First-principles data

At the r2SCAN+rVV10 level, IrPtBrCl7 (space group No. 21) shows a net magnetization of 0.0 Bohr magnetons per atom.
At the PET-MAD (on structures that it relaxed, not DFT) level, the (001) surface of lanthanum iron silicide LaFe2Si2 (space group No. 139) shows an energy barrier for dissociating gaseous NH3 on the surface from a machine learning force field (MLFF), with structures optimised by the same model of 0.12 eV and an activation energy for NH3* dissociation (ML potential energies and geometries) of 0.97 eV.
According to r2SCAN+rVV10, the thallium copper tungsten selenide TlCuWSe4 (space group No. 82) has a ρ of 6.90 g/cm³ and a cohesive energy of the solid of 4.06 eV per atom.
According to r2SCAN meta-GGA, CaSeO4 (space group I41/a) has an Eb (hydrogenic donor) of 130.21 meV, an effective donor Bohr radius aD of 6.1 Å and a total (electronic + ionic) dielectric constant ε0 for screening of a point charge of 9.6.